* CdBe4Te5 (space group Pmn21), interstitial H: the study of a defect (r2SCAN, against HSE06's band edges) defect's formation energy in mid-gap, under the growth that favours it 1.44 eV
* Al3InSb4 (space group Pmn2_1), H at an interstitial site: the study of a defect (r2SCAN, against HSE06's band edges) defect's formation energy in mid-gap, under the growth that favours it 1.69 eV
* inverse spinel magnesium orthotitanate (space group Imma), O vacancy defect: the study of a defect (r2SCAN, against HSE06's band edges, with one trapped carrier's self-interaction removed) defect's formation energy in mid-gap, under the growth that favours it -1.35 eV
* Al3As2LiSe2 (space group P-4m2), Ge substituting for As: the study of a defect (r2SCAN+rVV10, against HSE06's band edges, with one trapped carrier's self-interaction removed) defect's formation energy in mid-gap, under the growth that favours it 0.69 eV